| Formula | Symmetry | Case | Functional | Remark | Result |
|---|---|---|---|---|---|
| diamond cubic Si | - | substitutional titanium atom (Ti_Si), μ_tot(q = 0) = 0 μB, μ_tot(q = -1) = 1 μB | HSE06 | - | mass-weighted displacement ΔQ between charge states 0 and -1 0.61 amu^½ Å; maximum displacement of any atom between the q = 0 and q = -1 geometries 0.02 Å |
| zinc-blende InP | F-43m | Au on In's site, net spin 1 μB at charge -1 and 0 μB at charge -2 | HISS | - | mass-weighted displacement ΔQ between charge states -1 and -2 2.53 amu^½ Å; maximum displacement of any atom between the q = -1 and q = -2 geometries 0.07 Å |
| w-AlN | - | aluminum-site calcium (Ca_Al), μ_tot(q = +1) = 2 μB, μ_tot(q = 0) = 1 μB | HISS | - | mass-weighted displacement ΔQ between charge states +1 and 0 1.47 amu^½ Å; maximum displacement of any atom between the q = +1 and q = 0 geometries 0.14 Å |
| alpha-Al2O3 | R-3c, rhombohedral | aluminum-site gallium (Ga_Al), μ_tot(q = -1) = 1 μB, μ_tot(q = -2) = 0 μB | HISS | one charge is never the lowest (negative U) | mass-weighted displacement ΔQ between charge states -1 and -2 2.72 amu^½ Å; maximum displacement of any atom between the q = -1 and q = -2 geometries 0.25 Å |
| cubic In2O3 | - | oxygen vacancy defect (Vac_O), μ_tot(q = +2) = 0 μB, μ_tot(q = +1) = 1 μB | HSE06 | - | mass-weighted displacement ΔQ between charge states +2 and +1 2.04 amu^½ Å; maximum displacement of any atom between the q = +2 and q = +1 geometries 0.10 Å |
| 4H-SiC | P63mc, hexagonal | chlorine–vacancy complex (Cl_C–Vac_C), C(h)–C(h) pair, M = 1 μB (q = 0), M = 0 μB (q = -1) | DD-r2SCAN | - | mass-weighted displacement ΔQ between charge states 0 and -1 1.03 amu^½ Å; maximum displacement of any atom between the q = 0 and q = -1 geometries 0.13 Å |
| HfZrO4 | Pc | W on Hf's site, net spin 0 μB at charge +2 and 1 μB at charge +1 | r2SCAN | - | mass-weighted displacement ΔQ between charge states +2 and +1 1.74 amu^½ Å; maximum displacement of any atom between the q = +2 and q = +1 geometries 0.12 Å |
| interstitial carbon near the 4H-SiC(1-100)/SiO2 interface | - | 1.1 Å into the amorphous SiO2 from interface 1, bonded to 1 C + 1 O at charge +2, bonded to 1 O + 2 Si at charge -2 | HSE06 | one site in one model; includes a wider rearrangement of the stack; the defect moves or rebonds away from this site; this method missed its lab check; includes rebonding | mass-weighted displacement ΔQ between charge states +2 and +1 21.1 amu^½ Å |
| m-HfO2 | - | oxygen-site fluorine (F_O), 3-fold Hf-coordinated O site, mean distance 2.08 Å, total magnetic moment 0 μB for q = +1 and 1 μB for q = 0 | HISS | - | mass-weighted displacement ΔQ between charge states +1 and 0 2.44 amu^½ Å; maximum displacement of any atom between the q = +1 and q = 0 geometries 0.20 Å |
| hexagonal La2O3 | - | lanthanum-site aluminum (Al_La), μ_tot(q = +1) = 1 μB, μ_tot(q = 0) = 0 μB | HISS | - | mass-weighted displacement ΔQ between charge states +1 and 0 3.62 amu^½ Å; maximum displacement of any atom between the q = +1 and q = 0 geometries 0.25 Å |
| β-Si3N4 | - | nitrogen vacancy defect (Vac_N), 3-fold Si-coordinated N site, mean distance 1.73 Å, total magnetic moment 1 μB for q = +2 and 0 μB for q = +1 | HISS | one charge is never the lowest (negative U) | mass-weighted displacement ΔQ between charge states +2 and +1 3.31 amu^½ Å; maximum displacement of any atom between the q = +2 and q = +1 geometries 0.47 Å |
| zinc-blende Si0.5Ge0.5 | - | silicon-site chromium (Cr_Si), chemically ordered alloy, total spin moment of 2 μ_B in the 0 charge state and 3 μ_B in the -1 charge state | DD-r2SCAN | may be a broken-symmetry spin state | mass-weighted displacement ΔQ between charge states 0 and -1 2.63 amu^½ Å; maximum displacement of any atom between the q = 0 and q = -1 geometries 0.15 Å |